DFT results

* Hf2O8ScTa (I-4): DFT (PBEsol) calculated energy gap 3.70 eV
* LiAg7 (Fm-3m), on the lattice of LiPt7: DFT (PBE) DOS near EF (about ±0.2 eV) 0.270 states/eV per atom